According to r2SCAN, an extra N atom in amorphous Ir45Ta55 (in one cell, at the most stable site, with nearby atoms Ta 2.16, Ta 2.16, Ta 2.18, Ta 2.20, Ta 2.21, Ta 2.22 Å away, without zero-point energy) (remark: not checked against measurements; a learned potential made the glass) has a solution energy per atom at the most stable site relative to N2 gas of -2.97 eV. According to RPBE on rescaled r²SCAN geometries, an extra O atom in amorphous Pd80Si20 (in one cell, at the most stable site, with nearby atoms Si 1.65, Pd 2.22, Pd 2.23, Pd 2.33 Å away, without zero-point energy) (remark: not checked against measurements; a learned potential made the glass) has a ΔE_sol per atom from triplet O2(g) at the lowest-energy site of -0.40 eV. According to RPBE on rescaled r²SCAN geometries, an excess argon atom in a-WSi2 (in one cell, at the most stable site, with nearby atoms Si 2.72, Si 2.78, Si 2.86, Si 2.92, Si 3.05, Si 3.13, Si 3.37, W 3.37, Si 3.40, Si 3.42, Si 3.43, W 3.44, W 3.63, W 3.70, W 3.72, W 3.73, W 4.07, W 4.19 Å away, without zero-point energy) (remark: not checked against measurements; a site's energy may be too low, if the glass itself settled; a most stable site has a host atom moved to another place, and a lower one may have been missed; a learned potential made the glass) has a solution energy at the most stable site per atom, from Ar gas of 4.00 eV. At the PBEsol on rescaled r²SCAN geometries level, an extra Cl atom in amorphous TiN (in one cell, at the most stable site, with nearby atoms Ti 2.37, Ti 2.46, Ti 2.53, Ti 2.61, N 2.67, Ti 2.77 Å away, without zero-point energy) (remark: not checked against measurements; the glass itself settled at a site, which makes this unsure; a most stable site has a host atom moved to another place, and a lower one may have been missed; a learned potential made the glass) shows a solution energy per atom at the most stable site relative to Cl2 gas of -1.60 eV. At the RPBE on rescaled r²SCAN geometries level, an excess sulfur atom in a-WSi2 (mean over cells, without zero-point energy) (remark: not checked against measurements; a most stable site has a host atom moved to another place, and a lower one may have been missed; a learned potential made the glass) shows a ΔE_sol per atom from triplet S2(g) at the lowest-energy site of -0.43 eV. According to RPBE on rescaled r²SCAN geometries, an excess oxygen atom in a-Ti60Ni40 (in one cell, at the most stable site, with nearby atoms Ti 2.09, Ti 2.09, Ti 2.12, Ti 2.13, Ti 2.14, Ti 2.17 Å away, without zero-point energy) (remark: not checked against measurements; a learned potential made the glass) has a ΔE_sol per atom from triplet O2(g) at the lowest-energy site of -4.92 eV. At the r2SCAN level, an extra O atom in amorphous Mo2C (in one cell, at the most stable site, with nearby atoms Mo 2.05, Mo 2.06, Mo 2.10, Mo 2.11 Å away, without zero-point energy) (remark: not checked against measurements; a most stable site has a host atom moved to another place, and a lower one may have been missed; a learned potential made the glass) shows a ΔE_sol per atom from triplet O2(g) at the lowest-energy site of -2.55 eV. At the RPBE on rescaled r²SCAN geometries level, an extra C atom in amorphous W2N (in one cell, at the most stable site, with nearby atoms W 2.11, W 2.14, W 2.15, W 2.21, W 2.21, W 2.21 Å away, without zero-point energy) (remark: not checked against measurements; the glass itself settled at a site, which makes this unsure; a most stable site has a host atom moved to another place, and a lower one may have been missed; a learned potential made the glass) shows a dissolution energy at the most stable site, per atom, with diamond as reference of -0.84 eV.